Simulation summary

Compound  Symmetry  Functional  Formation energy referenced to the Fm-3m phases of ScN and AlN [meV/atom]
ScAlN2  P4/mmm  DFT-r2SCAN  221.6